At the SCAN level, scandium iron selenide (Sc6FeSe2) in P-62m shows a density of states within about 0.2 eV of the Fermi energy of 1.008 states/eV per atom.
According to PET-OMat-S (machine-learned potential), vanadium thallium fluoride (VTl2F4) in I4/mmm ((110)-plane biaxial strain: -2%) has an E_strained − E_unstrained of 2.794 meV per atom and a mean in-plane stress σ∥ (positive = tensile) of -1.289 GPa.
According to SevenNet-l3i5 (machine-learned potential), scandium cobalt chromium oxide (Sc2CoCrO6) in R-3 (remark: without LO-TO splitting) has a maximum zone-center phonon frequency (no LO-TO splitting) of 624 cm^-1.
According to PBEsol, iron gallium nitride (Fe8GaN4) in I4/m has a formation energy from the elements of -0.15 eV/atom.
At the HSE06 level, Pd4NiCuSn2 intermetallic in Pmmm shows a formation energy from the elements of -0.49 eV/atom.
At the MACE-MPA-0+D3(BJ) (machine-learned potential) level, O6Sb2Te in Aea2 shows a formation energy from the elements of -1.39 eV/atom.
According to AM05, La2O5Si in C2/c ((001)-plane biaxial strain: +3%) has a conduction-band effective mass of 0.69 mₑ.
At the PBEsol level, magnesium yttrium copper silicide (Mg3Y3CuSi2) in P-62m (remark: without LO-TO splitting) shows a maximum zone-center phonon frequency (no LO-TO splitting) of 304 cm^-1.
At the r²SCAN level, HfCo6Ge6 in P6/mmm shows a mean atomic volume of 12.8 Å3/atom.
At the rev-vdW-DF2 level, S4Te2Zr3 in P3m1 shows a mean atomic volume of 25.1 Å3/atom.
According to HSE06, Ru2In3Pb intermetallic in Fmmm has a calculated bandgap of 0.00 eV.
According to PET-OMat-S (machine-learned potential), Fe3Pt4Ga intermetallic in Pmmm has a lowest optical-branch frequency at the BZ center (negative for an imaginary mode) of 58.91 cm^-1.
According to MACE-MPA-0+D3(BJ) (machine-learned potential), Cd4MgS3Te2 in R3m (ε_[0001] = -1.5%, uniaxial) has an E_strained − E_unstrained of 1.045 meV per atom and a uniaxial stress (+ tensile, − compressive) of -0.766 GPa.
At the r²SCAN level, ZnAl4As4S in R3m (-1.2% biaxial strain in the (0001) plane) shows a conduction-band effective mass of 0.34 mₑ.
According to r²SCAN, SrCaIr3Rh intermetallic in R-3m (ordered, space group R-3m, 25% unlike pairs) has a crystallographic density Dx of 12.11 g cm⁻³, a mean nearest-neighbour distance of 2.823 Å, a cell parameter a of 5.344 Å and a c of 26.86 Å.
According to DD-r2SCANH, Ac2HfN2S2 in I4/mmm (+1.5% uniaxial strain along [001]) has a calculated minimum direct band gap of 2.152 eV.
According to PBEsol, 1:2 ordered perovskite Ba3Nb2NiO9 has a formation energy from the elements of -2.78 eV/atom.
At the r²SCAN level, AuPbBi intermetallic in F-43m shows a formation energy from the elements of -0.05 eV/atom.
According to LDA, Ga2In3NSb4 in Imm2 (remark: doubtful: it includes the strain energy of another functional's geometry) has a formation energy from the elements of 0.04 eV/atom.
According to HSE06, vanadium nickel silicide (VNi4Si5) in P3m1 has a calculated bandgap of 0.00 eV.
According to r²SCAN, Ga7N6Sb in R3m has a crystallographic density Dx of 5.971 g cm⁻³, a mean nearest-neighbour distance of 2.006 Å, a cell parameter a of 3.181 Å, a c of 66.07 Å and an average N-site bond length (4 nearest neighbors) of 1.952 Å.
According to r²SCAN, wurtzite BeO (ε_[1-100] = -2.4%, uniaxial) has a conduction-band effective mass of 0.59 mₑ.
At the LDA+SOC level, platinum copper fluoride (PtCuF4) in Immm shows a net spin moment of 0.06 μB/atom.
At the MACE-MPA-0 (machine-learned potential) level, VWMoMn intermetallic in P42/mmc (ε_[001] = +1%, uniaxial) shows an E_strained − E_unstrained of 1.503 meV per atom and a uniaxial stress (+ tensile, − compressive) of 3.352 GPa.